Simulation summary

Crystal, Case, Method, Remark, "Adsorbate-induced work-function shift, Δφ [eV]", Adsorbate spin magnetic moment from Hirshfeld partitioning (absolute value) [μ_B]
oxygen adatom on a clean titanium (0001) surface, 0.84/nm² coverage, r²SCAN+rVV10, the slab's magnetism is unchecked; the slab's magnetism is probably much exaggerated, 0.03, 0.02